Calculated properties

r2SCAN+rVV10 gives a V_O–N complex near the a-Al₂O₃/1L-WSe₂ interface (a-Al₂O₃ side of interface 1, d = 1.7 Å) (remark: one site in one model; shallow levels aren't counted) a charge state stable throughout the bandgap of single-layer WSe₂ of -1 e.